Crystal	Space group	System	Functional	Remark	Surface energy per unit area [J m-2]
Hf2NbSi2	P4/mbm	(111) surface	r2SCAN meta-GGA	-	2.39
monoclinic BiNi₂BP₂O₁₀	P2₁/m	(110) surface	r2SCAN+U	-	0.63
SrNiIn4	Cmcm	(010) surface, no spin	r2SCAN meta-GGA	-	0.78
MnFe2Sn3	Cmmm	(001) surface	r2SCAN meta-GGA	-	1.01
orthorhombic ScSbTe	Pnma	(001) surface	r2SCAN+rVV10	perhaps lowered by a distortion	0.72
tetragonal ordered CaHg₀.₅Cd₀.₅S₂	I4̄2m	(102) surface	r2SCAN+rVV10	-	0.54
hexagonal La₃BeCrS₇	P6₃	(112̄1) surface	r2SCAN meta-GGA	-	0.68
Zr3P	P42/n	(110) surface	r2SCAN meta-GGA	-	1.82
orthorhombic perovskite NdScO₃	-	(121) surface	r2SCAN meta-GGA	-	1.34
hexagonal Nb₂Co₃Ga	P6₃/mmc	(101̄0) surface	r2SCAN meta-GGA	-	2.54
B2 NiSi	Pm3̄m	(221) surface, non-spin-polarized	r2SCAN meta-GGA	-	0.53
tetragonal ordered CdGe₀.₅Si₀.₅As₂	I4̄	(110) surface	r2SCAN+rVV10	-	0.74
rhombohedral AlB	R3̄m	(0001) surface	r2SCAN meta-GGA	-	1.05
hexagonal CaYCuAs₂	P6₃mc	(112̄1) surface	r2SCAN meta-GGA	-	1.08
trigonal RaCa₂O₃	P3̄m1	(0001) surface	r2SCAN meta-GGA	-	0.72
orthorhombic Mn₆CoOs	Cmmm	(021) surface	r2SCAN meta-GGA	-	2.14
monoclinic SbPO₄	P2₁/m	(001) surface	r2SCAN+rVV10	-	0.29
orthorhombic InSbS₃	Pnma	(001) surface	r2SCAN+rVV10	-	0.21
Ba2Ga3Sn	Fmmm	(012) surface	r2SCAN meta-GGA	-	0.65
Y6Ir5	Immm	(001) surface, another cut	r2SCAN+rVV10	-	1.62
tetragonal Mn₂Co₅SiB₂	P4/mbm	(100) surface	r2SCAN meta-GGA	-	2.64
rhombohedral Y₃ScO₆	R3̄	(112̄3) surface	r2SCAN+rVV10	-	1.57
monoclinic Ba₂Cu₂O₃	C2/m	(201) surface	r2SCAN meta-GGA	-	0.61
Mg3Ag2Ga9	Immm	(123) surface	r2SCAN meta-GGA	-	0.64